Computed values

When tetragonal Al$_6$NiIrRu$_4$ [#99] is calculated with r²SCAN+SOC, the DOS near E$_{F}$ (about ±0.4 eV) is 0.506 states/eV per atom.
When the (100) surface of MgScGa [Pnma] (13.0 Å film) is calculated with r2SCAN, the DOS near E$_{F}$ (about ±0.2 eV) is 0.476 states/eV per atom.
We ran AM05 on neutral Ti on the Ta site (TiTa) in Ti-Ta-Co-Al compound TiTaCo$_{2}$Al$_{4}$ [No. 99] (simulation box of 32 atoms) and found that its DOS near E$_{F}$ (about ±0.4 eV) is 0.726 states/eV per atom.
When a neutral Ti vacancy (site 2 of 3) in Ti5O [C2/c] (36-atom cell) is calculated with SG4, the DOS near E$_{F}$ (about ±0.4 eV) is 0.934 states/eV per atom.
We ran HSE06 on a neutral Cu monovacancy (VCu) in Hf-Ag-Cu compound Hf$_{2}$AgCu [No. 99] (simulation box of 32 atoms) and found that its DOS near E$_{F}$ (about ±0.4 eV) is 0.431 states/eV per atom.
When neutral In on the As site (InAs) (site 2 of 2) in GaInPAs [No. 3] (24-atom cell, μ$_{i}$ = μ$_{i}$(pure element)) is calculated with PET-OMat-S (machine-learned potential), the defect formation energy is 2.04 eV.
When the (11$\bar{2}$0) In$_{5}$N$_{4}$P surface [No. 160] (5.4-Å-thick slab) is calculated with HSE12, the ionisation energy is 5.58 eV.
We ran HSE06 on the (100) BPSe$_{4}$ surface [No. 82] (5.6-Å-thick slab) and found that its ionisation energy is 6.24 eV.
We ran SevenNet-l3i5 (machine-learned potential) on the (100) surface of MgLaNO [Pca21] (8.5 Å film) and found that its E$_{surf}$ is 0.79 J/m^2.
When the indium gallium aluminum antimonide InGa$_{5}$AlSb$_{7}$ [No. 8] (short dopant–dopant distance) is calculated with r2SCAN, the pair association energy (negative favors association) is -0.022 eV.
We ran vdW-DF3-opt2 on a neutral Si monovacancy (VSi) (next to 2 Si and 2 Te) in a sheet of Si$_{2}$Te (simulation box of 24 atoms) (remark: doubtful) and found that its workfunction is 4.30 eV.
We ran PBEsol on Na incorporated on the Hf sublattice (NaHf) (4-fold site) in hafnium germanide Hf$_{3}$Ge$_{2}$ [No. 127] (1 out of 18) and found that its DOS near E$_{F}$ (about ±0.4 eV) is 0.578 states/eV per atom.
When Zn_Al in a sheet of AlCl3 (1-in-8 replacement) is calculated with PBEsol, the ΔE$_{sub}$ is 3.92 eV.
When a neutral In vacancy (6-fold site) in a sheet of In3Se4 (28-atom cell) is calculated with r2SCAN (remark: doubtful), the workfunction is 5.74 eV.
When a neutral B interstitial defect (B$_{\mathrm{i}}$) in Ti-W compound Ti$_{2}$W [No. 139] (supercell of 27 atoms, under titanium-rich conditions) is calculated with HSE06 (remark: doubtful: it includes the strain energy of another functional's geometry), the defect formation energy is -0.60 eV.
When the (100) surface plane of potassium magnesium tin telluride K$_{2}$MgSnTe$_{4}$ [No. 121] (4.3-Å-thick slab) is calculated with PBEsol+D3(BJ), the ionisation energy is 5.46 eV.
When the (001) surface of LaPd4Sn2 [P42/mnm] (8.5 Å film) is calculated with PBEsol, the workfunction is 4.36 eV.
When the Pt-Au-Ag compound Pt$_{2}$AuAg$_{8}$ [No. 12] is calculated with r²SCAN+rVV10, the DOS near E$_{F}$ (about ±0.4 eV) is 0.308 states/eV per atom.
We ran r2SCAN on the (100) ordered AlP$_{0.6}$As$_{0.4}$ surface [No. 5] (8.8-Å-thick slab) and found that its ionisation energy is 5.37 eV.
When Au incorporated on the Ni sublattice (AuNi) in Ru-Ni-Cu-Al compound RuNiCu$_{8}$Al$_{2}$ [No. 156] (1 out of 4) is calculated with r2SCAN, the DOS near E$_{F}$ (about ±0.4 eV) is 0.501 states/eV per atom.
We ran r2SCAN on Ag incorporated on the Ta sublattice (AgTa) (3-fold site) in tantalum nitride TaN [No. 189] (5.56% Ag doping) and found that its DOS near E$_{F}$ (about ±0.4 eV) is 0.194 states/eV per atom.
When AlGaAsSb [No. 26] is calculated with HSE12s, the calculated min. direct gap is 0.935 eV.
We ran PBEsol on Si incorporated on the N sublattice (SiN) (site 3 of 3) in calcium lanthanum tantalum nitride Ca$_{2}$LaTaN$_{4}$ [No. 31] (1 out of 16) and found that its total spin moment per cell is 1 Bohr magnetons and its largest atomic spin magnetic moment is 0.257 Bohr magnetons.
We ran r2SCAN on the hafnium zirconium titanium nitride Hf$_{2}$ZrTiN$_{4}$ [No. 12] and found that its shortest interatomic distance d$_{min}$ is 2.184 Å.